With LDA, we obtain for AgLiK$_{2}$Se$_{2}$ (#115) an energy of mixing from KAgSe and KLiSe in the P4/nmm structure of -12.72 meV/atom.